Simulation summary

When intermetallic MgTa₂Co₂ in No. 127 is calculated with r2SCAN meta-GGA, the Ta 5d partial density of states at the Fermi level per eV per Ta atom is 0.38 and the Co 3d partial density of states at the Fermi level per eV per Co atom is 0.32.
When intermetallic La₃Rh₃Ga₂ in No. 63 is calculated with r2SCAN meta-GGA, the La 5d partial density of states at the Fermi level per eV per La atom is 0.52, the La 4f partial density of states at the Fermi level per eV per La atom is 0.063, the Rh 4d partial density of states at the Fermi level per eV per Rh atom is 0.28, the Ga 4s partial density of states at the Fermi level per eV per Ga atom is 0.042 and the Ga 4p partial density of states at the Fermi level per eV per Ga atom is 0.28.
When SrFe₄Am₃O₁₂ (strontium iron americium oxide) in No. 6 is calculated with r2SCAN+U, the Sr 4d partial density of states at the Fermi level per eV per Sr atom is 0.021, the Fe 3d partial density of states at the Fermi level per eV per Fe atom is 0.032, the Am 6d partial density of states at the Fermi level per eV per Am atom is 0.036, the Am 5f partial density of states at the Fermi level per eV per Am atom is 2.20 and the O 2p partial density of states at the Fermi level per eV per O atom is 0.12.
When intermetallic Fe₃Ga in No. 223 is calculated with r2SCAN meta-GGA, the Fe 3d partial density of states at the Fermi level per eV per Fe atom is 0.54, the Ga 4s partial density of states at the Fermi level per eV per Ga atom is 0.073 and the Ga 4p partial density of states at the Fermi level per eV per Ga atom is 0.26.
We ran r2SCAN+rVV10 on PdSe2 in Cmce and found that its Pd 4d partial density of states at the Fermi level per eV per Pd atom is 0.23 and its Se 4p partial density of states at the Fermi level per eV per Se atom is 0.31.
When La2InGaTe5 in Cmc21 is calculated with r2SCAN+rVV10, the Te 5s partial density of states at the Fermi level per eV per Te atom is 0.004 and the Te 5p partial density of states at the Fermi level per eV per Te atom is 0.077.
When intermetallic LaCo₉Ga₄ in No. 140 is calculated with r2SCAN meta-GGA, the La 5d partial density of states at the Fermi level per eV per La atom is 0.51, the La 4f partial density of states at the Fermi level per eV per La atom is 0.066, the Co 3d partial density of states at the Fermi level per eV per Co atom is 0.98, the Ga 4s partial density of states at the Fermi level per eV per Ga atom is 0.038 and the Ga 4p partial density of states at the Fermi level per eV per Ga atom is 0.36.
When NaCl-type ErSb is calculated with r2SCAN+rVV10, the Er 5d partial density of states at the Fermi level per eV per Er atom is 0.13, the Sb 5s partial density of states at the Fermi level per eV per Sb atom is 0.00 and the Sb 5p partial density of states at the Fermi level per eV per Sb atom is 0.088.